Calculated properties

Compound & Space group & Method & Refractive index extrapolated to infinite wavelength & Electronic part of the relative permittivity (ε$_{el}$) & n at 589 nm & Static electronic birefringence & Double refraction for 589 nm light & Direct-transition absorption onset at α = 1 × 10⁴ cm⁻¹ [eV] \\
\hline
RhTe6Cl3 & R-3c & r2SCAN+rVV10 shifted to the HSE06 gap & 3.25 & 10.6 & 4.19 & 0.207 & 0.369 & 1.84 \\